First-principles data

Compound, Space group, Method, Remark, Result
triclinic TiAuF₆, "P1̄, No. 2", r2SCAN+U+rVV10, -, average volume per atom 13.6 Å^3/atom
monoclinic C₉H₆F₃NOS, "P2₁, No. 4", r2SCAN+rVV10, -, number of electrons in occupied 2p states per N atom 3.5; band center ε_2p − E_VBM of occupied N states -3.94 eV; number of electrons in occupied 3p states per S atom 3.8; band center ε_3p − E_VBM of occupied S states -3.29 eV; number of electrons in occupied 2p states per F atom 5.2; band center ε_2p − E_VBM of occupied F states -6.07 eV
C8H10ClN3O, P-1, r2SCAN+rVV10, -, calculated E_g 2.98 eV
monoclinic Nb₃CSe₃, "P2₁/m, No. 11", r²SCAN, -, imaginary dielectric function ε_2 (interband only) at 0.5 eV 29; imaginary dielectric function ε_2 (interband only) at 0.75 eV 28; imaginary dielectric function ε_2 (interband only) at 1 eV 21; imaginary dielectric function ε_2 (interband only) at 1.25 eV 19; imaginary dielectric function ε_2 (interband only) at 1.5 eV 23; imaginary dielectric function ε_2 (interband only) at 2 eV 18
Co2SbTe, P-6m2, r²SCAN, -, distance between nearest cobalt atoms 2.45 angstrom; NN Co–Sb separation 2.66 angstrom; NN Co–Te separation 2.69 angstrom
orthorhombic In₅Au₂Ca, "Immm, No. 71", r²SCAN, -, average volume per atom 24.0 Å^3/atom
tetragonal Al₉Ni₂Sr, "I4₁/amd, No. 141", r²SCAN, -, small-sphere absorption in water over the 400–700 nm range 12 μm²/μm³; small-sphere absorption in water over the 700–1350 nm range 2.9 μm²/μm³
monoclinic NpFe₂Na₂O₆, "Cm, No. 8", r2SCAN+U, -, average volume per atom 12.9 Å^3/atom
triclinic MnNa₂KBr₆, "P1, No. 1", r2SCAN+U+rVV10, -, net magnetization 0.40 Bohr magnetons per atom
La2NiIn8, P4/mmm, r²SCAN, "metallic, and in good metals electrons carry most of the heat", B/G 1.99; compressional wave velocity 3.67 km/s; shear sound velocity 2.01 km/s; mean sound speed 2.24 km/s; Debye temperature θ_D 229 K; minimum lattice thermal conductivity 0.50 W m⁻¹ K⁻¹
rhombohedral NpK₂I₆, "R3̄, No. 148", r2SCAN+rVV10 shifted to the HSE06 gap, -, static index of refraction (electronic only) 2.00; high-frequency relative permittivity 4.00; n at 589 nm 2.14; static electronic birefringence 0.002; optical anisotropy Δn (589 nm) 0.003; direct absorption onset at α = 1 μm⁻¹ 2.49 eV
orthorhombic Sc₇Sb₂Te₂, "Imm2, No. 44", r²SCAN, -, average Sc Bader charge 1.20 e; average Sb Bader charge -2.43 e; average Te Bader charge -1.78 e